Calculated properties

[r2SCAN+rVV10] vacuum-separated HfO2 (011) slab containing 7 cation layers and constructed from the monoclinic structure (space group P21/c), bare (remark: this method missed its lab check): bulk-referenced out-of-plane strain between cation planes 1 and 2 (labeled from the higher-vacuum-level side) = -4.8 %, bulk-referenced out-of-plane strain between cation planes 2 and 3 (labeled from the higher-vacuum-level side) = 1.2 %, bulk-referenced out-of-plane strain between cation planes 3 and 4 (labeled from the higher-vacuum-level side) = 0.5 %, bulk-referenced out-of-plane strain between cation planes 4 and 5 (labeled from the higher-vacuum-level side) = -2.3 %, bulk-referenced out-of-plane strain between cation planes 5 and 6 (labeled from the higher-vacuum-level side) = 6.0 %, bulk-referenced out-of-plane strain between cation planes 6 and 7 (labeled from the higher-vacuum-level side) = -17.6 %
[r2SCAN+rVV10] freestanding AlN thin film with (0001) orientation and 2 cation layers derived from the wurtzite structure (P63mc), 2×2 cell, with 3 × (OH⁻ added on the positive face and H⁺ added on the negative face) per 33 Å² cell, faces named by its polarization as cut (remark: not checked against measurements; the film left that phase as it relaxed, and what it became depends on the search; the phase may yet survive in DFT): Δd_1,2/d_bulk (cation layers counted from the positive-polarization face) = 8.2 %
[r2SCAN+rVV10] freestanding ZrO2 membrane with (001) faces and 6 cation layers, derived from the polar oIII polymorph (Pca2_1), polar axis c, with 2 × (O replaced by 2 F) on each face per 27 Å² cell, faces named by its polarization as cut (remark: not checked against measurements; the film left that phase as it relaxed, and what it became depends on the search): Δd_1,2/d_bulk (cation layers counted from the positive-polarization face) = 11.1 %, Δd_2,3/d_bulk (cation layers counted from the positive-polarization face) = -7.8 %, Δd_3,4/d_bulk (cation layers counted from the positive-polarization face) = 11.1 %, Δd_4,5/d_bulk (cation layers counted from the positive-polarization face) = -7.7 %, Δd_5,6/d_bulk (cation layers counted from the positive-polarization face) = 11.1 %
[r2SCAN+rVV10] free-standing TiO2(110) thin film (rutile, P42/mnm, 4 cation layers), at +2% biaxial strain, bare (remark: this method missed its lab check): percentage change from bulk in the separation of cation layers 1 and 2 (labelled from the surface inwards, mean of upper and lower faces) = 0.6 %, percentage change from bulk in the separation of cation layers 2 and 3 (labelled from the surface inwards, mean of upper and lower faces) = 2.1 %
[r2SCAN+rVV10] freestanding GaN thin film with (11-20) orientation and 5 cation layers derived from the wurtzite structure (P63mc), bare (remark: this method missed its lab check): percentage change from bulk in the separation of cation layers 1 and 2 (labelled from the surface inwards, mean of upper and lower faces) = -15.5 %, percentage change from bulk in the separation of cation layers 2 and 3 (labelled from the surface inwards, mean of upper and lower faces) = 2.9 %
[r2SCAN+rVV10] vacuum-separated Hf0.5Zr0.5O2 (110) slab containing 5 cation planes and constructed from the tetragonal structure (space group P42/nmc), indexed on a 3.6 × 3.6 × 5.2 Å cell, Hf and Zr in alternate planes, bare (remark: this method missed its lab check; the film left that phase as it relaxed, and what it became depends on the search): bulk-referenced out-of-plane strain between cation planes 1 and 2 (labeled from the higher-vacuum-level side) = 5.5 %, bulk-referenced out-of-plane strain between cation planes 2 and 3 (labeled from the higher-vacuum-level side) = 4.7 %, bulk-referenced out-of-plane strain between cation planes 3 and 4 (labeled from the higher-vacuum-level side) = 5.3 %, bulk-referenced out-of-plane strain between cation planes 4 and 5 (labeled from the higher-vacuum-level side) = 4.8 %
[r2SCAN+rVV10] freestanding (100) film of cubic-phase CeO2 (fluorite, space group Fm-3m) with a thickness of 6 cation layers, bare (remark: this method missed its lab check): percentage change from bulk in the separation of cation layers 1 and 2 (labelled from the surface inwards, mean of upper and lower faces) = 1.3 %, percentage change from bulk in the separation of cation layers 2 and 3 (labelled from the surface inwards, mean of upper and lower faces) = 0.4 %, percentage change from bulk in the separation of cation layers 3 and 4 (labelled from the surface inwards, mean of upper and lower faces) = 0.2 %
[r2SCAN+rVV10] (100)-cut slab of B1-MgO (Fm-3m) with 8 cationic layers and vacuum on both sides, 2×2 cell, with 2 × (O replaced by 2 F) on each face per 35 Å² cell (remark: not checked against measurements): percentage change from bulk in the separation of cation layers 1 and 2 (labelled from the surface inwards, mean of upper and lower faces) = 24.4 %, percentage change from bulk in the separation of cation layers 2 and 3 (labelled from the surface inwards, mean of upper and lower faces) = 0.5 %, percentage change from bulk in the separation of cation layers 3 and 4 (labelled from the surface inwards, mean of upper and lower faces) = 0.1 %, percentage change from bulk in the separation of cation layers 4 and 5 (labelled from the surface inwards, mean of upper and lower faces) = 0.1 %